Simulation summary

transition-state theory on r2SCAN+rVV10 gives the reaction MoO2Cl2 → MoOCl2* + O* at a full inhibitor layer of pyridine (bound by pyridine → C5H4N* + ½ H2; 4.7 per nm²) on bare W(110) (1.48 nm² cell, gas at 10 Pa) (remark: not checked against measurements; from a constrained structure, not a true saddle; the adsorbed precursor is ionized, so this holds only at about one per cell; the inhibitors move aside, over an unknown barrier; the product can fall back, so it assumes a further step that takes 1 s; the rate leaves out the wait in a deeper state, so may be far too fast; the top may be a constrained point on the way into the layer; with estimated vibrations) a log10 of the site-normalized net reaction rate in s⁻¹ at 250 °C, with competing channels neglected of 4.2, a log10 of the site-normalized net reaction rate in s⁻¹ at 400 °C, with competing channels neglected of 1.7 and a log10 of the site-normalized net reaction rate in s⁻¹ at 550 °C, with competing channels neglected of -1.2.

optB86b-vdW on r2SCAN geometries gives Ag substituting for Al (Ag(Al)) in AlRu (space group Pm-3m) (remark: not checked against measurements) a heat of solution of silver (references: bulk Ag and bulk Al) of 3.27 eV.

LC-ωPBE-D3(BJ)/SMD//B3LYP-D4 with no outer waters predicts that Ca(H2O)9²⁺ + F⁻ = CaF(H2O)7⁺ + 2 H2O (aqueous) (remark: the same calculation in ωB97M-V/SMD missed its lab check; the method's mean absolute error on like measurements is 8.8 log units) has a log K for binding at 25 °C of 15.1.

LAK on r2SCAN geometries predicts that an In atom (neighbours O at 2.07, 2.16, 2.21 and 2.21 Å; nearest metal In at 3.08 Å; 1.99 Å from the defect) with the most spin in its sphere at an O vacancy (charge +1; the missing O was bonded to 3 In and 1 Ga; nearest metals In at 2.0 Å, In at 2.1 Å, In at 2.4 Å, Ga at 2.4 Å and Ga at 2.9 Å) in glassy InGaZnO4 (remark: a learned potential made the glass; this form is never the stable one in HSE06) has a s-like net spin within the atom's PAW radius of 0.152 electrons, a p-orbital spin population in the atom's PAW sphere of 0.103 electrons and a d spin density integrated over the atom's PAW sphere of 0.001 electrons.